Calculated properties

β-Pt₂Si was studied in r2SCAN, where its N(E) within ~0.4 eV of E_F equals 0.205 states/eV per atom.
HfZrPtTe₆ in No. 156 was studied in MS0, where its N(E) within ~0.4 eV of E_F equals 0.263 states/eV per atom.
Cl incorporated on the Zn sublattice in ZnN₆ in No. 5 (dopant: Cl, 25%) was studied in r2SCAN, where its net magnetic moment of the simulation cell (spin only) equals 1 μB and its largest single-site spin moment (m_max) equals 0.131 μB.
Within PBEsol, laurionite-type BaHOCl(010) (4.8 Å thick film) is found to have an ionisation energy of 5.97 eV.
Within HSE06, Co2Pd3Ni3 in Cm is found to have a N(E) within ~0.4 eV of E_F of 0.310 states/eV per atom, a spin polarization near the Fermi level of -29.21 % and a largest single-site spin moment (m_max) of 2.173 μB.
Within LDA, Ca₃VN₃(001) in No. 63 (7.5 Å thick film) (remark: doubtful: it includes the strain energy of another functional's geometry) is found to have a specific surface energy of 1.16 J/m².
Within HISS, the (100) surface of Rb2CdF2Cl2 in I4/mmm (11.4 Å film) is found to have a calculated min. direct gap of 5.804 eV.
Within r2SCAN, Se incorporated on the Cl sublattice in KAgRuCl₆ in No. 149 (dopant: Se, 5.56%) is found to have a net magnetic moment of the simulation cell (spin only) of 5 μB and a largest single-site spin moment (m_max) of 1.231 μB.